Computed values

According to PET-OMat-S (machine-learned potential), Ge3Si3N8 in Pm (+1% biaxial strain in the (010) plane) has a volume of 11.8 Å3/atom.

At the PBE+D3(BJ) level, W3MoSe5Te3 in Pm shows an a-axis length of 5.808 Å, a unit-cell parameter b of 3.356 Å, a lattice constant c of 13.15 Å, a volumetric mass density of 9.236 g cm⁻³, a mean nearest-neighbour distance of 2.580 Å and a lattice angle β of the conventional cell of 90.01 °.